First-principles data

Calculations on Y₂PtAl (space group Amm2) with BEEF-vdW yield a formation energy of -0.8 eV atom⁻¹.

Calculations on WCu₂Ni (space group Pmmm) with DFT-HSE06 yield a formation energy of 0.4 eV atom⁻¹.

Calculations on Ti5Nb (space group P-62m) with DFT-HSE06 (remark: doubtful: it includes the strain energy of another functional's geometry) yield a formation energy of 0.1 eV atom⁻¹.

Calculations on Cd₂B (space group P-3m1) with DFT-HSE06 yield a formation energy of 0.3 eV atom⁻¹.

Calculations on LaPtBN (space group P4/nmm) with DFT-HSE06 (remark: doubtful: it includes the strain energy of another functional's geometry) yield a formation energy of -1.2 eV atom⁻¹.

With DFT-PBEsol, we obtain for Hf₃TiC₂N₂ (space group P4/mmm) a formation energy of -1.5 eV atom⁻¹.

Calculations on chalcopyrite copper gallium telluride with DFT (LDA) yield a formation energy of -0.2 eV atom⁻¹. Experimentally, it has a formation enthalpy of -168.2 kJ/mol, or -0.4358 eV/atom.

Calculations on SrAgZnGa (space group R3m) with DFT-r2SCAN yield a formation energy of -0.3 eV atom⁻¹.

Calculations on Mn2SnSe4 (space group Cmmm) with DFT-HSE06 yield a formation energy of -0.8 eV atom⁻¹.

Calculations on SrAl₂C₂ (space group P-3m1) with RPA@r²SCAN yield a formation energy of -0.3 eV atom⁻¹.

Calculations on Hf₄GaPbAs₆ (space group I-42m) with DFT-r2SCAN yield a formation energy of -0.7 eV atom⁻¹.

Calculations on LaEuPo₂ (space group P4/mmm) with DFT-HSE06 yield a formation energy of -1.6 eV atom⁻¹.

Calculations on MgLaAu₂Zn₂ (space group P-3m1) with DFT-r2SCAN yield a formation energy of -0.6 eV atom⁻¹.

Calculations on Ga3AlP2As2 (space group P3m1) with DFT-HSE06 (remark: doubtful: it includes the strain energy of another functional's geometry) yield a formation energy of -0.5 eV atom⁻¹.

With SevenNet-0 (machine-learned potential), we obtain for Sc2LiCuO4 (space group R-3m) (2 + 2 superlattice) a formation energy of -2.6 eV atom⁻¹.

With DFT-PBEsol, we obtain for Zr₇TiN₄ (space group Imm2) a formation energy of -1.4 eV atom⁻¹.

With PET-OMAD-S+D3(BJ) (machine-learned potential), we obtain for Al₅As₂Sb₃ (space group I-4m2) a formation energy of -0.1 eV atom⁻¹.

With DFT-PBEsol, we obtain for β-Bi₂Pd a formation energy of -0.2 eV atom⁻¹.

Calculations on Y₃AgAl₅ (space group P-62m) with SCAN+rVV10 yield a formation energy of -0.6 eV atom⁻¹.

With WC, we obtain for quaternary Heusler MnCoNiSn a formation energy of -0.1 eV atom⁻¹.

With PET-OMAD-S (machine-learned potential), we obtain for LaPdIn₂ (space group Fm-3m) a formation energy of -0.5 eV atom⁻¹.

With DFT-r2SCAN, we obtain for AlNbO₄ (aluminum niobate) (space group I4₁md) a formation energy of -3.1 eV atom⁻¹.

With DFT-r2SCAN, we obtain for Ta₂PtAl₃ (space group P6₃/mmc) a formation energy of -0.7 eV atom⁻¹.

With DFT-r2SCAN, we obtain for InAlPBi (space group P-4m2) a formation energy of -0.2 eV atom⁻¹.

With OFR2, we obtain for Mg₄Te₃Se (space group Pmm2) a formation energy of -1.0 eV atom⁻¹.

With SevenNet-0 (machine-learned potential), we obtain for SrHfF₆ (space group R-3m) a formation energy of -3.8 eV atom⁻¹.

With DFT-PBEsol, we obtain for GaAlAsSb (space group P3m1) a formation energy of -0.2 eV atom⁻¹.

With DFT-r2SCAN, we obtain for AgCuIn₂Se₃S (space group P1) a formation energy of -0.6 eV atom⁻¹.

With DFT-HSE06, we obtain for Ti₆In₂ON (space group Fm-3m) (remark: doubtful: it includes the strain energy of another functional's geometry) a formation energy of -1.1 eV atom⁻¹.

Calculations on Be₃ZnSe₄ (space group Amm2) with DFT-HSE06 yield a formation energy of -0.9 eV atom⁻¹.

With optB88-vdW, we obtain for Ti4PtS5Se5 (space group P3m1) (remark: doubtful: it includes the strain energy of another functional's geometry) a formation energy of -1.1 eV atom⁻¹.

Calculations on LaYO₄ (space group Cm) with vdW-DF-cx (remark: doubtful: it includes the strain energy of another functional's geometry) yield a formation energy of -3.2 eV atom⁻¹.